Crystal & System & Theory & Remark & Infrared band strength per cell, summed over the two in-plane axes [km/mol] \\
\hline
Q³ α-cristobalite SiO2(101) surface (4.9 SiOH nm⁻²) & band of the O-H stretch of weakly hydrogen-bonded OH bonded to Si (the lower in wavenumber of 2 such; 3 modes per cell) at the reacting site before the step O-H* + Si(nPr)(OMe)3 → O-Si(nPr)(OMe)2* + MeOH, lateral cell size 1.6 nm² & PBEsol & not checked against measurements; rough, from few k-points & 1600 \\